PBEsol0 predicts that BiMg2KRbSb (space group Imm2) (remark: doubtful: it includes the strain energy of another functional's geometry) has an energy relative to the composition-weighted average of RbKMg2Bi2 and RbKMg2Sb2 in their P4mm forms of 1.062 meV/atom.